Calculated properties

crystal & symmetry & theory & result \\
\hline
Ba$_8$Hf$_3$Zr$_5$O$_{24}$ & #166 & DFT (r2SCAN) & heat of formation -3.63 eV atom⁻¹ \\
Sn$_5$TeS$_4$ & #36 & hybrid DFT (HSE06) & computed direct band gap 0.92 eV \\